{"formula": "Ag₄YZn₂(2 1 1)", "sg": "I4/mmm, no. 139", "xc": "DFT-r2SCAN", "surface energy [J/m²]": 1.1}
{"formula": "GaIn₂Na(2 0 1)", "sg": "P4/mmm, no. 123", "xc": "r²SCAN+rVV10", "surface energy [J/m²]": 0.5}
{"formula": "Hg2Cd2ZnTe5", "sg": "C2", "case": "(101) surface", "xc": "r²SCAN+rVV10", "surface energy [J/m²]": 0.3}
{"formula": "BaCu2GeS4", "sg": "P3121", "case": "temperature: 600, bands: hse06, doping: 19", "xc": "Boltzmann transport at a constant relaxation time (r²SCAN's bands fitted to HSE06's, with spin-orbit coupling)", "Seebeck coefficient with 10¹⁹ electrons per cm³ at 600 K from the bands alone [μV/K]": -355, "conductivity mass with 10¹⁹ electrons per cm³ at 600 K [mₑ]": 0.52, "complexity factor with 10¹⁹ electrons per cm³ at 600 K": 1.9, "peak power factor with electrons at 600 K for 10 fs [μW/(cm K²)]": 17.2, "peak power factor with electrons at 600 K for 10 fs along the best axis [μW/(cm K²)]": 17.7, "ratio of the best axis's peak power factor with electrons at 600 K to the worst axis's at that doping": 1.1}
{"formula": "InS₃Sc", "sg": "R3m, no. 160", "case": "temperature: 300", "xc": "r²SCAN+rVV10", "lattice thermal conductivity along c at 300 K by the Boltzmann equation in r2SCAN [W/(m K)]": 2.15}
{"formula": "KMn3O6", "sg": "Cm", "xc": "r²SCAN+U", "bulk modulus [GPa]": 64}
{"formula": "ternary skutterudite Ge₃Ir₂Se₃(0001)", "xc": "DFT-r2SCAN", "ionization potential [eV]": 5.6}
{"formula": "CuCrSbO6", "sg": "P42nm", "xc": "r²SCANh", "computed least direct gap [eV]": 1.31, "density [g/cm³]": 6.10, "energy above competing phases [meV/atom]": 84}
{"formula": "SiTe", "sg": "Pnma", "xc": "r²SCAN+rVV10", "energy of formation [eV per atom]": 0.3}
{"formula": "Ag₂Si", "sg": "Fm-3m, no. 225", "xc": "DFT-r2SCAN", "volume [Å³ per atom]": 18}
{"formula": "Ni₂Sc₃", "sg": "I4/mmm, no. 139", "xc": "DFT-r2SCAN", "resistivity at 300 K of a square wire 8 nm wide in r2SCAN [μΩ cm]": 30.3}
{"formula": "Cs₆RbS", "sg": "C2/c, no. 15", "xc": "r²SCAN with the coupling to phonons", "Sommerfeld coefficient γ in r2SCAN [mJ/(mol K²)]": 16.30}